Calculated properties

CuCoO3 [R-3] | r²SCAN+U | average phonon frequency of the Cu atoms: 255 cm-1 | average phonon frequency of the Co atoms: 337 cm-1 | average phonon frequency of the O atoms: 501 cm-1